DFT results

Hf1 Si1 Zr1 [P4/nmm]
functional: AM05
mean density of states in a window of roughly ±0.2 eV centred on EF: 0.554 states/eV per atom